First-principles data

Within r²SCAN, a Sn-for-P substitution in zinc-blende aluminum monophosphide (space group F-43m) (remark: this charge state isn't settled) is found to have a r<sub>min</sub>(Sn–Al), charge state q = +2 of 2.58 angstrom and an off-center distance of the Sn dopant, charge state +2 of 0.20 angstrom.